Simulation summary

- a free-standing (011) film of 8 cation layers cut from polar orthorhombic (Pca21) HfO2, polar axis c, with 3 × (O replaced by NH) on each face per 37 Å² cell: r2SCAN+rVV10 (remark: not checked against measurements; includes the effect of the field from its faces' net charge; it may have no barrier to the lower form; only metastable) excess energy over the most stable geometry identified for the same slab 5 meV per cation
- amorphous SiO2 of ordinary density, built by bond switching, reaction Si-O + HCl → Si-Cl + H-O of one molecule with one Si-O bond, at one 1.62 Å bond picked for a low transition state, with the attacked Si bonded to 4 O, and the leaving O to 2 Si at an angle of 122° to the bond: r2SCAN+rVV10 (remark: the glass is a bond-switching model; the attacked bond doesn't fully break) ZPE correction to the barrier measured from the separated reactants (free gas and empty glass) 0.00 eV, reaction-energy zero-point correction ΔZPE (free gas and pristine glass as reference) 0.15 eV